DFT results

With DFT-PBEsol, we obtain for a sheet of Y4ClF3 (remark: doubtful: it includes the strain energy of another functional's geometry) a ΔEf of -2.23 eV atom⁻¹. With DFT-PBEsol, we obtain for GePt4Si3Ti4 [P-43m] a ΔEf of -0.96 eV atom⁻¹. With DFT-PBE, we obtain for NbS4Ti [Cmmm] a ΔEf of -1.11 eV atom⁻¹. With DFT-PBE, we obtain for VMoN2 [P-6m2] (remark: doubtful: it includes the strain energy of another functional's geometry) a ΔEf of -0.64 eV atom⁻¹. With revPBE, we obtain for AgInTi2 [P4mm] (remark: doubtful: it includes the strain energy of another functional's geometry) a ΔEf of 0.07 eV atom⁻¹. With DFT-PBE, we obtain for O7Sc2Ti2 [C2/m] (remark: doubtful: it includes the strain energy of another functional's geometry) a ΔEf of -3.28 eV atom⁻¹. With PW91, we obtain for a 2D form of Al3GaIn4Se4Te4 (remark: doubtful: it includes the strain energy of another functional's geometry) a ΔEf of -0.45 eV atom⁻¹. With DFT-PBEsol, we obtain for HfZr7C8 [C2/m] a ΔEf of -0.95 eV atom⁻¹. With MACE-MPA-0 (machine-learned potential), we obtain for Sn2GeSiO8 [I-4] a ΔEf of -1.94 eV atom⁻¹. With PBE+rVV10L, we obtain for SnGeSi14 [Cm] (remark: doubtful: it includes the strain energy of another functional's geometry) a ΔEf of 0.05 eV atom⁻¹. Calculations on Al2NbNi [I-4m2] with DFT (r2SCAN) (remark: doubtful: it includes the strain energy of another functional's geometry) yield a ΔEf of -0.27 eV atom⁻¹. With PET-OMAD-S (machine-learned potential), we obtain for Bi3SbSeTe5 [Cm] a ΔEf of -0.22 eV atom⁻¹. Calculations on TiSnSe2Te2 [Pm] with PET-MAD-S 1.6 (machine-learned potential) (remark: doubtful: it includes the strain energy of another functional's geometry) yield a ΔEf of -0.64 eV atom⁻¹. With rev-vdW-DF2, we obtain for Bi5SbSeTe8 [Cm] (remark: doubtful: it includes the strain energy of another functional's geometry) a ΔEf of -0.23 eV atom⁻¹. With SevenNet-l3i5 (machine-learned potential), we obtain for a 2D form of Mo3SeTe7W [Pm] (layer number N = 1) (remark: doubtful: it includes the strain energy of another functional's geometry) a ΔEf of -0.24 eV atom⁻¹. With PET-OMat-S+D3(BJ) (machine-learned potential), we obtain for HgMgS2Se2Zn2 [P1] a ΔEf of -0.74 eV atom⁻¹.